Simulation summary

According to PBEsol, NbTiCN (I-4m2) has a density of states N(E) averaged over approximately EF ± 0.4 eV of 0.347 states/eV per atom and a mixing energy relative to NbTiN2 and NbTiC2 in the P4/mmm structure of -29.48 meV atom⁻¹.
At the PBEsol level, HfSnGeSiO8 (Pmmm) shows an electron effective mass m* of 0.31 mₑ.
At the HSEsol level, WMoS3Se (Pm) shows a calculated Eg (direct) of 2.033 eV.
According to PET-OMAD-S (machine-learned potential), Si2CGe (P3m1) has a volume per atom of 15 A^3/atom.
According to WC, the (10-10) facet of wurtzite InSb (P6_3mc) (15.9 Å film) has an IP of 4.4 eV. As measured, InSb (F-43m) has an ionisation energy of 4.8 eV (photoemission threshold).
According to r2SCAN, the (100) facet of PdNiGe2 (Pmn2_1) (7.0 Å film) has a density of states N(E) averaged over approximately EF ± 0.2 eV of 0.400 states/eV per atom.
At the LDA level, the (0001) surface of Cu2HfP2 (P-3m1) (6.1 Å film) (remark: doubtful: it includes the strain energy of another functional's geometry) shows a γ_surf of 0.9 J/m^2.
According to RPBE, NaBi (P4/mmm) has a density of states N(E) averaged over approximately EF ± 0.4 eV of 0.392 states/eV per atom.
At the HSE06@PBE level, the Sb_S defect (3-fold site) in a sheet of Bi2S3 (1 in 18) (remark: doubtful) shows an E_vac − E_CBM of 4.8 eV.
At the PBE level, the (100) surface of Rh3Co2Al5 (C2/m) (6.0 Å film) shows a density of states N(E) averaged over approximately EF ± 0.2 eV of 0.611 states/eV per atom.
At the PBE level, Mn3Co3Sn2 (Amm2) shows a unit cell dimension a of 4.325 angstrom, a lattice constant b of 5.534 angstrom and a lattice parameter c of 9.249 angstrom.
According to PBE, ilmenite CdSnO3 has a volume per atom of 14 A^3/atom.
According to r2SCAN, the (110) facet of RuNiAl3 (I4mm) (6.5 Å film) has a density of states N(E) averaged over approximately EF ± 0.2 eV of 0.404 states/eV per atom.
At the PBE level, ScAlN2 (P4/mmm) shows a ΔHf of -1.4 eV atom⁻¹.
At the r2SCAN+SOC level, Pb substituting for Sn (10-fold site) in ZrTiSn2 (Pmn21) (1 in 16) shows a density of states N(E) averaged over approximately EF ± 0.4 eV of 0.501 states/eV per atom.
At the HSE06@PBE level, a 2D sheet of Sn2PtS3Se3 (Cm) (2 layers) (remark: doubtful) shows an E_vac − E_CBM of 4.6 eV.